First-principles data

Cu7NaO4 (space group P2/m) was studied in DFT-PBEsol, where its mean distance from the Na site to its 2 nearest neighbours equals 2.184 Å.